Relaxed structures from a DFT study of Ga on Si's site next to S on Si's site in Si (Fd-3m)

They can include metastable forms and reference structures, such as a clean host or a free molecule. Learned potentials proposed many of the starting structures, and made any amorphous part.

A periodic cell (GaSSi254, net moment 1 μB), relaxed in DD-r2SCAN (8.5% exact exchange):
256
Lattice="-10.8755 10.8755 10.8755 10.8755 -10.8755 10.8755 10.8755 10.8755 -10.8755" pbc="T T T"
Si 10.873 10.876 -10.875
Si 9.514 9.515 -9.516
Si 10.875 8.156 -8.157
Si 8.155 10.876 -8.157
Si 9.516 6.797 -6.798
Si 6.796 9.517 -6.798
Si 10.875 5.439 -5.438
Si 16.31 5.436 -5.435
Si 8.156 8.159 -5.44
Si 5.462 10.892 -5.423
Si 9.513 4.081 -4.081
Si 14.953 4.076 -4.073
Si 6.793 6.802 -4.082
Si 12.234 6.798 -4.079
Si 4.083 9.541 -4.083
Si 9.516 9.517 -4.078
Si 6.815 12.237 -4.059
Si 4.08 14.972 -4.059
Si 5.434 2.721 -2.722
Si 10.872 2.722 -2.721
Si 16.307 2.713 -2.71
Si 2.722 5.44 -2.721
Si 8.152 5.441 -2.722
Si 13.591 5.439 -2.719
Si 5.429 8.157 -2.725
Si 10.875 8.157 -2.72
Si 2.723 10.88 -2.711
Si 8.168 10.877 -2.707
Si 5.442 13.599 -2.715
Si 2.719 16.325 -2.707
Si 4.076 1.361 -1.361
Si 20.386 1.359 -1.356
Si 6.792 4.082 -1.363
Si 12.234 4.079 -1.36
Si 17.668 4.074 -1.355
Si 4.075 6.801 -1.36
Si 9.513 6.8 -1.362
Si 14.953 6.793 -1.356
Si 1.36 9.518 -1.357
Si 6.794 9.519 -1.361
Si 4.083 12.241 -1.354
Si 1.361 14.951 -1.361
Si 14.947 1.353 -1.346
Si 5.435 0.001 -0.001
Si 2.717 2.72 -0.001
Si 8.152 2.723 -0.004
Si 13.576 2.712 0.007
Si 19.023 2.713 0.006
Si -0.003 5.436 0.003
Si 5.434 5.441 -0.002
Si 10.872 5.44 -0.002
Si 16.307 5.429 0.006
Si 2.717 8.157 0.003
Si 8.153 8.158 -0.002
Si 13.594 8.155 0
Si 0 10.875 0.003
Si 5.439 10.877 0.002
Si 2.72 13.596 0.002
Si 0.001 16.31 -0.002
Si 12.177 1.372 1.347
Si 4.077 -1.356 1.361
Si 9.52 -1.334 1.354
Si 1.357 1.361 1.358
Si 6.792 1.365 1.354
Si 17.659 1.353 1.366
Si 4.076 4.08 1.358
Si 9.497 4.097 1.358
Si 14.947 4.065 1.366
Si 1.357 6.797 1.361
Si 6.788 6.805 1.359
Si 12.233 6.796 1.359
Si -1.36 9.514 1.361
Si 4.076 9.519 1.361
Si 9.515 9.516 1.359
Si 1.362 12.233 1.361
Si 6.799 12.236 1.361
Si -1.352 14.946 1.359
Si 4.079 14.956 1.361
Si 1.359 17.672 1.359
Si 5.435 -2.718 2.72
Si 2.716 0.001 2.718
Si 8.148 0.004 2.715
Ga 13.652 0.058 2.661
Si -0.002 2.719 2.719
Si 5.435 2.72 2.718
Si 10.861 2.744 2.703
Si 16.306 2.712 2.737
Si -2.719 5.439 2.722
Si 2.718 5.438 2.719
Si 8.144 5.449 2.718
Si 13.594 5.437 2.719
Si 0 8.157 2.721
Si 5.433 8.161 2.72
Si 10.875 8.156 2.718
Si -2.719 10.875 2.719
Si 2.719 10.877 2.721
Si 8.157 10.875 2.72
Si 0.004 13.59 2.72
Si 5.439 13.596 2.72
Si -2.708 16.302 2.718
Si 2.718 16.314 2.72
Si 4.077 -4.079 4.08
Si 9.51 -4.083 4.091
Si 1.358 -1.359 4.078
Si 6.794 -1.358 4.077
S 12.167 -1.427 4.146
Si -1.361 1.36 4.08
Si 4.077 1.358 4.075
Si 9.52 1.365 4.054
Si 14.966 1.372 4.136
Si -4.078 4.079 4.079
Si 1.358 4.078 4.078
Si 6.799 4.076 4.076
Si 12.235 4.077 4.078
Si -1.359 6.798 4.079
Si 4.078 6.796 4.079
Si 9.515 6.798 4.078
Si -4.079 9.515 4.078
Si 1.36 9.517 4.08
Si 6.796 9.517 4.079
Si -1.361 12.235 4.079
Si 4.079 12.236 4.08
Si 1.36 14.954 4.079
Si 16.304 -5.431 5.438
Si 2.716 -2.718 5.437
Si 8.15 -2.72 5.439
Si -0.001 0.001 5.438
Si 5.435 -0.001 5.437
Si -2.717 2.722 5.441
Si 2.717 2.715 5.434
Si 8.163 2.71 5.438
Si -5.436 5.44 5.441
Si 0 5.439 5.438
Si 5.439 5.435 5.436
Si 10.877 5.438 5.436
Si -2.718 8.157 5.438
Si 2.719 8.156 5.438
Si 8.157 8.156 5.437
Si -0.001 10.876 5.438
Si 5.437 10.876 5.44
Si -2.723 13.596 5.436
Si 2.718 13.594 5.44
Si 8.154 13.592 5.44
Si 13.639 -2.763 5.482
Si 10.831 0.045 5.482
Si 13.61 2.744 5.452
Si 9.512 -6.8 6.801
Si 6.793 -4.082 6.801
Si 12.222 -4.083 6.803
Si 4.077 -1.361 6.798
Si 9.51 -1.372 6.802
Si 1.359 1.36 6.798
Si 6.798 1.356 6.794
Si 12.259 1.365 6.793
Si -1.358 4.081 6.8
Si 4.079 4.07 6.79
Si 9.52 4.075 6.793
Si -4.077 6.8 6.8
Si 1.36 6.797 6.797
Si 6.799 6.795 6.795
Si 12.235 6.798 6.798
Si -6.797 9.516 6.798
Si -1.361 9.517 6.797
Si 4.078 9.515 6.798
Si 9.516 9.516 6.797
Si -4.087 12.236 6.79
Si 1.358 12.235 6.798
Si 6.794 12.234 6.802
Si 2.719 5.426 8.145
Si -2.731 10.877 8.145
Si 10.873 -8.159 8.159
Si 8.153 -5.441 8.16
Si 5.435 -2.721 8.159
Si 10.874 -2.72 8.163
Si 2.718 -0.001 8.156
Si 8.158 0.003 8.155
Si 0.001 2.721 8.16
Si 5.439 2.716 8.154
Si 10.875 2.71 8.15
Si -2.716 5.441 8.16
Si 8.159 5.434 8.154
Si -5.437 8.158 8.16
Si 0.002 8.159 8.157
Si 5.44 8.154 8.155
Si 10.876 8.156 8.156
Si -8.158 10.875 8.156
Si 2.718 10.876 8.158
Si 8.157 10.873 8.156
Si 12.232 -6.796 9.515
Si 9.512 -4.082 9.52
Si 1.36 -1.36 9.517
Si 6.798 -1.362 9.515
Si -1.352 1.36 9.525
Si 4.079 1.358 9.514
Si 9.519 1.356 9.515
Si -4.075 4.082 9.521
Si 1.361 4.08 9.519
Si 6.8 4.074 9.513
Si -6.797 6.805 9.525
Si -1.356 6.802 9.52
Si 4.08 6.779 9.498
Si 9.518 6.795 9.514
Si -9.518 9.517 9.517
Si -4.077 9.519 9.519
Si 1.36 9.517 9.517
Si 6.798 9.515 9.515
Si -1.379 12.237 9.498
Si 8.154 -2.721 10.878
Si 0.004 -0.001 10.88
Si 5.439 -0.001 10.874
Si -2.716 2.721 10.879
Si 2.72 2.717 10.874
Si 8.159 2.716 10.874
Si -5.436 5.441 10.879
Si 0 5.444 10.884
Si 5.442 5.434 10.871
Si 2.735 8.143 10.851
Si -8.158 8.161 10.88
Si -2.713 8.157 10.884
Si 8.158 8.153 10.873
Si -0.015 10.892 10.851
Si 5.43 10.858 10.883
Si 9.511 -6.8 12.236
Si 6.794 -4.083 12.236
Si 4.079 -1.361 12.234
Si 1.362 1.358 12.237
Si 6.799 1.358 12.234
Si -1.356 4.079 12.238
Si 4.083 4.073 12.23
Si -4.078 6.801 12.238
Si 1.384 6.802 12.23
Si 6.815 6.779 12.233
Si 4.09 9.459 12.223
Si -0.045 8.113 13.55
Si 5.437 -2.721 13.595
Si 2.719 -0.002 13.594
Si 0 2.717 13.596
Si 5.439 2.717 13.593
Si -2.718 5.44 13.591
Si 2.723 5.43 13.59
Si 5.462 8.143 13.578
Si 4.083 6.802 14.929
Si 4.078 -4.079 14.955
Si 1.36 -1.361 14.953
Si -1.36 1.358 14.956
Si 4.076 1.358 14.951
Si -4.078 4.08 14.957
Si 1.36 4.076 14.953
Si 6.794 4.08 14.952
Si 2.719 -2.719 16.314
Si 0 -0.002 16.313
Si 5.433 -0.001 16.309
Si 2.717 2.716 16.313
Si -0.002 5.431 16.315
Si 1.357 1.358 17.673
Si 4.075 4.079 17.669

A periodic cell (GaSSi254, charge +1), relaxed in r2SCAN:
256
Lattice="-10.8885 10.8885 10.8885 10.8885 -10.8885 10.8885 10.8885 10.8885 -10.8885" pbc="T T T"
Si 9.527 9.528 -9.528
Si 10.891 8.17 -8.168
Si 8.166 10.886 -8.165
Si 9.535 6.813 -6.803
Si 6.809 9.527 -6.8
Si 9.524 12.251 -6.806
Si 13.609 8.165 -5.451
Si 5.445 5.448 -5.44
Si 10.889 5.446 -5.443
Si 8.174 8.167 -5.436
Si 4.083 4.089 -4.077
Si 9.531 4.087 -4.079
Si 14.975 4.085 -4.081
Si 6.807 6.808 -4.08
Si 12.252 6.809 -4.084
Si 4.082 9.527 -4.083
Si 9.536 9.533 -4.072
Si 6.796 12.251 -4.091
Si 5.445 2.725 -2.718
Si 10.889 2.723 -2.72
Si 2.722 5.448 -2.718
Si 8.167 5.446 -2.72
Si 13.602 5.443 -2.723
Si 5.443 8.167 -2.72
Si 10.901 8.16 -2.707
Si 2.723 10.889 -2.722
Si 8.153 10.89 -2.731
Si 5.443 13.618 -2.73
Si 2.719 16.323 -2.709
Si 4.083 1.362 -1.36
Si 9.535 1.363 -1.353
Si 1.362 4.08 -1.364
Si 6.807 4.086 -1.357
Si 12.252 4.081 -1.357
Si 17.702 4.072 -1.37
Si 4.082 6.808 -1.358
Si 9.525 6.81 -1.355
Si 1.364 9.526 -1.362
Si 6.802 9.529 -1.361
Si 4.082 12.254 -1.365
Si 9.507 12.253 -1.379
Si 1.358 14.963 -1.353
Si 4.08 17.693 -1.358
Si 1.359 20.415 -1.36
Si -0.001 0 0
Si 5.445 0.003 0.001
Si 10.891 -0.002 0.004
Si 16.329 -0.003 0.003
Si 2.721 2.722 0
Si 8.174 2.73 0.001
Si 13.609 2.715 -0.001
Si 19.057 2.716 0
Si 0.004 5.441 0
Si 5.443 5.445 0.001
Si 16.336 5.421 -0.004
Si 10.901 5.459 -0.005
Si 13.606 8.132 -0.034
Si 2.724 8.169 0.003
Si 8.162 8.169 0.004
Si 0.006 10.889 -0.001
Si 5.443 10.892 -0.001
Si 10.857 10.906 -0.009
Si 2.723 13.607 0.004
Si 2.718 19.053 0.001
Si 4.08 -1.359 1.36
Si 9.527 -1.362 1.362
Si 14.968 -1.363 1.364
Si 1.357 1.364 1.359
Si 6.809 1.366 1.361
Si 12.249 1.358 1.365
Si 17.694 1.357 1.36
Si 4.082 4.083 1.361
Si 9.536 4.094 1.367
Si 14.971 4.071 1.361
Si 1.364 6.804 1.36
Si 6.802 6.805 1.363
Si 12.253 6.817 1.398
Si -1.35 9.527 1.361
Si 4.084 9.53 1.364
Si 9.522 9.529 1.363
Si 1.363 12.249 1.365
Si 6.804 12.251 1.36
Si 4.083 14.971 1.362
Si 1.355 17.689 1.361
Si 5.441 -2.72 2.72
Si 10.887 -2.723 2.722
Si 16.333 -2.722 2.726
Si 2.719 0.002 2.72
Si 8.166 0.001 2.721
Si 13.607 -0.003 2.725
Si -0.003 2.724 2.724
Si 5.44 2.719 2.721
Si 10.887 2.72 2.723
Si 16.333 2.715 2.723
Si -2.722 5.443 2.73
Si 2.723 5.443 2.723
Si 8.153 5.435 2.725
Si 13.608 5.426 2.724
Si 0.006 8.165 2.723
Si 5.443 8.165 2.726
Si 10.858 8.157 2.74
Si -2.705 10.89 2.724
Si 2.724 10.891 2.725
Si 8.163 10.89 2.724
Si 0.001 13.611 2.723
Si 5.444 13.611 2.722
Si -2.714 16.345 2.725
Si 2.72 16.332 2.721
Si 14.972 -4.083 4.085
Si 1.36 -1.358 4.08
Si 6.805 -1.362 4.08
Si 12.246 -1.363 4.087
Si 4.079 1.36 4.08
Si 9.524 1.359 4.085
Si 14.967 1.358 4.083
Si 1.359 4.085 4.082
Si 6.796 4.075 4.085
Si 12.241 4.077 4.091
Si 17.689 4.081 4.081
Si -1.361 6.809 4.081
Si 4.082 6.801 4.088
Si 9.507 6.787 4.088
Si 14.934 6.817 4.079
Si 1.363 9.531 4.083
Si 6.804 9.526 4.085
Si 12.222 9.469 4.11
Si -1.356 12.257 4.091
Si 4.084 12.252 4.087
Si -4.066 14.991 4.088
Si 1.362 14.974 4.085
Si 8.168 -2.723 5.439
Si 13.61 -2.723 5.445
Si -0.002 0 5.443
Si 5.444 0 5.438
Si 10.885 0.001 5.447
Si 16.328 -0.002 5.441
Si -2.725 2.723 5.443
Si 2.721 2.723 5.443
Si 8.164 2.721 5.445
Si 13.609 2.72 5.445
Si -0.002 5.446 5.443
Si 10.882 5.441 5.45
Si -2.738 8.16 5.431
Si 2.723 8.17 5.441
Si 8.162 8.165 5.448
Si 0.001 10.889 5.445
Si 5.444 10.888 5.445
Si 10.884 10.878 5.448
Si -2.72 13.616 5.45
Si 2.72 13.613 5.447
Si 5.444 16.33 5.439
Si 5.443 5.435 5.453
Si 13.592 8.157 5.475
Si -5.436 10.906 5.475
Si 6.813 -4.092 6.795
Si 12.251 -4.087 6.803
Si 4.082 -1.361 6.794
Si 9.525 -1.366 6.807
Si 1.352 1.369 6.8
Si 6.801 1.358 6.804
Si 12.247 1.359 6.808
Si -1.366 4.087 6.802
Si 4.077 4.074 6.816
Si 9.523 4.079 6.81
Si 14.965 4.094 6.796
Si -4.089 6.81 6.807
Si 1.358 6.813 6.797
Si 6.801 6.803 6.809
Si 12.244 6.787 6.825
Si -6.808 9.529 6.81
Si -1.373 9.533 6.796
Si 4.083 9.528 6.805
Si 9.52 9.526 6.812
Si 6.808 12.247 6.803
Si -4.066 12.253 6.825
Si 1.361 12.251 6.808
Si 5.447 -2.726 8.144
Si 2.72 0.001 8.149
Si 8.171 -5.45 8.161
Si 10.893 -2.723 8.164
Si 8.166 0.007 8.166
Si -0.006 2.727 8.164
Si 5.449 2.708 8.181
Si 10.887 2.721 8.168
Si -2.725 5.446 8.165
Si 8.163 5.442 8.169
Si 2.719 5.456 8.157
Si -5.449 8.169 8.17
Si -0.009 8.167 8.158
Si 5.442 8.167 8.168
Si 10.884 8.165 8.17
Si -8.169 10.89 8.169
Si -2.714 10.89 8.179
Si 2.72 10.886 8.166
Si 8.161 10.887 8.171
Si 5.444 13.605 8.164
Si 4.113 -4.097 9.515
Si 9.537 -4.092 9.519
Si 6.818 -1.392 9.515
Si 1.364 -1.325 9.539
Si 4.046 1.357 9.539
Si 9.528 1.358 9.531
Si -4.088 4.086 9.525
Si 1.356 4.103 9.509
Si 6.799 4.084 9.533
Si -1.365 6.808 9.525
Si 4.08 6.808 9.527
Si 9.523 6.803 9.531
Si -4.084 9.529 9.53
Si 1.355 9.527 9.523
Si 6.802 9.527 9.53
Si 4.083 12.245 9.527
Si 8.188 -2.726 10.885
Si 5.477 0.003 10.855
Si -2.727 2.725 10.887
Si 8.151 2.708 10.883
Si 2.704 2.752 10.88
Si -5.446 5.445 10.889
Si -0.005 5.448 10.887
Si 5.44 5.448 10.892
Si 10.879 5.435 10.889
Si -2.724 8.167 10.889
Si 2.718 8.167 10.887
Si 8.164 8.167 10.89
Si 9.525 -6.804 12.245
Si 6.817 -4.097 12.219
S 4.142 -1.421 12.19
Si 1.333 1.388 12.191
Si -1.368 4.089 12.249
Si -4.087 6.808 12.25
Si 1.359 6.806 12.249
Si 6.793 1.357 12.286
Si 4.08 4.088 12.252
Si 9.516 4.074 12.255
Si 6.805 6.808 12.252
Si 5.477 -2.756 13.614
Si -0.004 2.725 13.601
Si 5.452 2.752 13.629
Si -2.727 5.448 13.61
Si 2.719 5.447 13.613
Ga 2.62 0.101 13.712
Si 6.793 -1.325 14.968
Si -1.355 1.357 14.968
Si 4.141 1.388 14.999
Si -4.081 4.08 14.97
Si 1.364 4.076 14.968
Si -6.805 6.804 14.968
Si -1.359 6.802 14.97
Si 5.449 -5.43 16.319
Si -2.718 2.718 16.329
Si 2.731 2.725 16.336
Si 0.003 5.439 16.329
Si 1.364 1.357 17.687
Si -1.357 4.078 17.689
Si 0.003 2.718 19.05
Si -1.359 1.359 20.413

A periodic cell (GaSSi254, net moment 1 μB), relaxed in r2SCAN:
256
Lattice="-10.8885 10.8885 10.8885 10.8885 -10.8885 10.8885 10.8885 10.8885 -10.8885" pbc="T T T"
Si 10.886 10.888 -10.888
Si 9.526 9.526 -9.527
Si 10.888 8.166 -8.167
Si 8.165 10.889 -8.166
Si 9.527 6.805 -6.806
Si 6.804 9.528 -6.806
Si 10.888 5.445 -5.445
Si 16.33 5.442 -5.442
Si 8.166 8.169 -5.446
Si 5.469 10.905 -5.43
Si 9.524 4.085 -4.085
Si 14.97 4.08 -4.078
Si 6.801 6.81 -4.087
Si 12.249 6.806 -4.084
Si 9.527 9.528 -4.082
Si 4.088 9.553 -4.088
Si 6.823 12.252 -4.064
Si 4.085 14.99 -4.064
Si 5.441 2.724 -2.725
Si 10.885 2.725 -2.724
Si 16.326 2.716 -2.713
Si 2.725 5.446 -2.724
Si 8.162 5.447 -2.725
Si 13.607 5.445 -2.723
Si 5.435 8.166 -2.729
Si 10.888 8.167 -2.723
Si 2.726 10.893 -2.714
Si 8.177 10.89 -2.71
Si 5.448 13.615 -2.718
Si 2.723 16.344 -2.71
Si 4.081 1.362 -1.363
Si 20.411 1.36 -1.358
Si 6.8 4.087 -1.365
Si 12.248 4.084 -1.362
Si 17.689 4.079 -1.357
Si 4.08 6.809 -1.362
Si 9.524 6.808 -1.363
Si 14.97 6.801 -1.358
Si 1.362 9.529 -1.358
Si 6.802 9.53 -1.363
Si 4.088 12.255 -1.356
Si 1.363 14.969 -1.363
Si 14.965 1.355 -1.348
Si 5.441 0.001 -0.001
Si 2.721 2.724 -0.001
Si 8.162 2.727 -0.004
Si 13.593 2.716 0.007
Si 19.046 2.716 0.006
Si -0.003 5.442 0.003
Si 5.441 5.447 -0.002
Si 10.885 5.447 -0.002
Si 16.326 5.436 0.006
Si 2.721 8.167 0.003
Si 8.162 8.168 -0.002
Si 13.61 8.165 0
Si 0 10.888 0.003
Si 5.445 10.89 0.002
Si 2.723 13.612 0.002
Si 0.001 16.329 -0.002
Si 12.192 1.374 1.348
Si 4.081 -1.358 1.363
Si 9.532 -1.336 1.356
Si 1.358 1.362 1.36
Si 6.8 1.367 1.356
Si 17.68 1.355 1.368
Si 4.081 4.085 1.36
Si 9.508 4.101 1.359
Si 14.965 4.07 1.368
Si 1.359 6.805 1.363
Si 6.796 6.813 1.36
Si 12.248 6.804 1.361
Si -1.362 9.526 1.362
Si 4.081 9.531 1.362
Si 9.526 9.527 1.361
Si 1.364 12.248 1.362
Si 6.807 12.251 1.363
Si -1.354 14.963 1.36
Si 4.084 14.974 1.363
Si 1.36 17.693 1.361
Si 5.441 -2.721 2.723
Si 2.719 0.001 2.721
Si 8.158 0.004 2.718
Ga 13.672 0.062 2.66
Si -0.002 2.722 2.722
Si 5.441 2.724 2.721
Si 10.874 2.747 2.706
Si 16.326 2.716 2.74
Si -2.722 5.445 2.725
Si 2.721 5.445 2.723
Si 13.61 5.443 2.722
Si 8.154 5.456 2.721
Si 0 8.167 2.724
Si 5.439 8.171 2.723
Si 10.887 8.166 2.721
Si -2.722 10.888 2.723
Si 2.723 10.89 2.725
Si 8.166 10.888 2.723
Si 0.004 13.606 2.723
Si 5.445 13.612 2.723
Si -2.711 16.321 2.721
Si 2.721 16.333 2.723
Si 4.081 -4.083 4.085
Si 9.521 -4.089 4.097
Si 1.359 -1.36 4.083
Si 6.802 -1.36 4.082
S 12.183 -1.427 4.149
Si -1.363 1.361 4.085
Si 4.081 1.359 4.08
Si 9.532 1.366 4.058
Si 14.984 1.374 4.141
Si -4.082 4.085 4.084
Si 1.36 4.083 4.083
Si 6.807 4.08 4.081
Si 12.25 4.082 4.083
Si -1.361 6.806 4.084
Si 4.083 6.804 4.084
Si 9.526 6.806 4.082
Si -4.084 9.527 4.083
Si 1.361 9.528 4.085
Si 6.804 9.528 4.084
Si -1.363 12.25 4.084
Si 4.084 12.251 4.085
Si 1.361 14.971 4.084
Si 16.323 -5.437 5.444
Si 2.72 -2.721 5.444
Si 8.159 -2.724 5.446
Si -0.001 0.001 5.445
Si 5.441 -0.001 5.444
Si -2.72 2.725 5.448
Si 2.721 2.718 5.44
Si 8.173 2.713 5.444
Si -5.442 5.447 5.448
Si 0 5.445 5.445
Si 5.446 5.441 5.443
Si 10.89 5.444 5.442
Si -2.722 8.167 5.445
Si 2.722 8.166 5.445
Si 8.167 8.166 5.444
Si -0.001 10.889 5.445
Si 5.444 10.888 5.446
Si -2.726 13.613 5.443
Si 2.721 13.611 5.446
Si 8.164 13.608 5.447
Si 13.654 -2.767 5.489
Si 10.843 0.044 5.489
Si 13.627 2.747 5.458
Si 9.523 -6.809 6.809
Si 6.801 -4.087 6.809
Si 12.235 -4.089 6.811
Si 4.081 -1.363 6.806
Si 9.521 -1.375 6.811
Si 1.36 1.362 6.807
Si 6.806 1.358 6.802
Si 12.274 1.366 6.801
Si -1.359 4.086 6.808
Si 4.084 4.075 6.798
Si 9.531 4.079 6.801
Si -4.081 6.808 6.808
Si 1.361 6.805 6.805
Si 6.807 6.803 6.803
Si 12.25 6.806 6.806
Si -6.805 9.527 6.807
Si -1.362 9.528 6.805
Si 4.083 9.526 6.807
Si 9.528 9.527 6.805
Si 1.359 12.25 6.807
Si 6.802 12.249 6.81
Si -4.092 12.251 6.798
Si 10.886 -8.169 8.169
Si 8.163 -5.447 8.17
Si 5.441 -2.724 8.169
Si 10.886 -2.724 8.174
Si 2.721 -0.001 8.166
Si 8.168 0.004 8.165
Si 0.001 2.724 8.17
Si 5.446 2.719 8.163
Si 10.888 2.713 8.159
Si -2.719 5.448 8.17
Si 2.723 5.433 8.155
Si 8.169 5.441 8.163
Si -5.443 8.168 8.17
Si 0.002 8.169 8.167
Si 5.446 8.163 8.164
Si 10.889 8.166 8.166
Si -8.167 10.888 8.166
Si -2.734 10.89 8.155
Si 2.722 10.889 8.168
Si 8.167 10.886 8.166
Si 12.246 -6.804 9.526
Si 9.523 -4.087 9.531
Si 1.361 -1.362 9.528
Si 6.806 -1.364 9.526
Si -1.354 1.362 9.536
Si 4.084 1.359 9.525
Si 9.531 1.358 9.527
Si -4.08 4.087 9.532
Si 1.363 4.085 9.531
Si 6.808 4.079 9.524
Si -6.805 6.813 9.536
Si -1.357 6.81 9.531
Si 4.085 6.787 9.509
Si 9.529 6.803 9.525
Si -9.529 9.528 9.528
Si -4.081 9.53 9.531
Si 1.361 9.528 9.529
Si 6.806 9.526 9.526
Si -1.38 12.252 9.51
Si 8.164 -2.724 10.891
Si 0.004 -0.001 10.893
Si 5.445 -0.001 10.887
Si -2.72 2.724 10.892
Si 2.723 2.72 10.887
Si 8.169 2.719 10.887
Si -5.443 5.447 10.892
Si 5.448 5.441 10.884
Si 0 5.451 10.898
Si -8.168 8.171 10.893
Si -2.716 8.166 10.898
Si 2.738 8.153 10.864
Si 8.168 8.163 10.886
Si -0.014 10.905 10.864
Si 5.437 10.871 10.895
Si 4.084 -1.363 12.248
Si 6.807 1.359 12.248
Si 4.088 4.078 12.244
Si 1.386 6.81 12.245
Si 6.823 6.787 12.248
Si 4.096 9.47 12.237
Si 9.522 -6.808 12.251
Si 6.802 -4.088 12.251
Si 1.364 1.36 12.251
Si -1.358 4.084 12.253
Si -4.083 6.809 12.253
Si 5.444 -2.724 13.611
Si 2.723 -0.002 13.61
Si 0 2.72 13.612
Si 5.445 2.72 13.609
Si -2.721 5.446 13.607
Si 2.726 5.436 13.606
Si -0.046 8.121 13.567
Si 5.469 8.153 13.594
Si 4.087 6.81 14.947
Si 4.083 -4.084 14.973
Si 1.361 -1.362 14.971
Si -1.362 1.36 14.974
Si 4.081 1.36 14.969
Si -4.083 4.084 14.975
Si 1.362 4.081 14.97
Si 6.802 4.086 14.969
Si 2.722 -2.722 16.333
Si 0 -0.002 16.332
Si 5.439 -0.001 16.329
Si 2.721 2.72 16.332
Si -0.002 5.437 16.335
Si 1.359 1.36 17.694
Si 4.08 4.084 17.69
